Q: What does PBE+D3(BJ) give for AsSbSeTe2 in Cm?
A: The mean distance from the As site to its 5 nearest neighbours is 2.860 Å.